First-principles data

SiO₂ (amorphous, Si-CH₃ coverage 4.1 nm⁻²), etch step (*O)2Si(CH3)2 + HF(g) + H2O(g) → (*O)2SiF(CH3) + CH4(g) + H2O(g) (HF replacing CH3, with H2O as the proton's relay), 1.45 nm² slab cell, reaction at the Si with starting bonds of 1.64 and 1.65 Å to O and 1.84 and 1.85 Å to C, of which the 1.85 Å one is cleaved by HSE06-D3(BJ)//r²SCAN+rVV10 with a ωB97M-V cluster correction (remark: not checked against measurements; a better way to the gas may need less; may include the release of crowding strain; one patch of a glass that a learned potential made; one site of one small amorphous model) => ΔE for desorbing both volatile reaction products 0.48 eV